formula & symmetry & system & theory & remark & formation energy [eV] \\
\hline
Ta4NbMoC3 & P3m1 & neutral Ta vacancy (site 1 of 4), 36-atom cell, from the pure elements & OFR2 & doubtful: it includes the strain energy of another functional's geometry & 4.98 \\
hexagonal Ni$_3$SrSi$_2$ & No. 194 & neutral interstitial B atom, 36-atom cell, from the pure elements & WC & doubtful: it includes the strain energy of another functional's geometry & 1.25 \\
cubic InCu$_4$Ca & No. 216 & neutral Ca antisite on the In site, 24-atom cell, from the pure elements & vdW-DF-C09 & doubtful: it includes the strain energy of another functional's geometry & 0.64 \\
Ba2IrCuO6 & I4/m & neutral H interstitial, 30-atom cell, from the pure elements & DFT-PBEsol & not the ground state & -0.98 \\
monoclinic ZrPbO$_3$ & No. 14 & neutral O self-interstitial, 40-atom cell, from the pure elements & DFT-PBEsol & - & 0.81 \\
rhombohedral YO & No. 166 & neutral Y vacancy defect (6-fold site), 28-atom cell, Y-rich & hybrid DFT (HSE06) & doubtful: it includes the strain energy of another functional's geometry & 5.34 \\
monoclinic Al$_3$Ga$_5$Sb$_8$ & No. 8 & neutral Sb vacancy defect (site 7 of 8), 48-atom cell, from the pure elements & DFT (LDA) & doubtful: it includes the strain energy of another functional's geometry & 3.23 \\
triclinic Sn$_3$AuSr$_3$ & No. 2 & neutral Sn vacancy defect (next to 2 Sn), 28-atom cell, from the pure elements & r²SCAN+D3(BJ)-ATM+SOC & doubtful: it includes the strain energy of another functional's geometry & 2.06 \\